First-principles data

Q: What does r2SCAN meta-GGA give for KBe2BO3F2 [R32] (started as C2)?
A: The relative energy E_rel (reference: R-3c structure) is 0.00 meV atom⁻¹.

Task: estimate the SCAN result for BiNiO3 [Pm-3m] (remark: doubtful: it includes the strain energy of another functional's geometry).
Answer: relative energy E_rel (reference: R-3c structure) 79.66 meV atom⁻¹

Q: What does HSE06 hybrid DFT give for CO2 [Cmce] (remark: doubtful: it includes the strain energy of another functional's geometry)?
A: The relative energy E_rel (reference: R-3c structure) is -1.59 meV atom⁻¹.

Q: What does HISS give for tetragonal Ag2F3 [P4/mmm] (remark: doubtful: it includes the strain energy of another functional's geometry)?
A: The relative energy E_rel (reference: R-3c structure) is 10.90 meV atom⁻¹.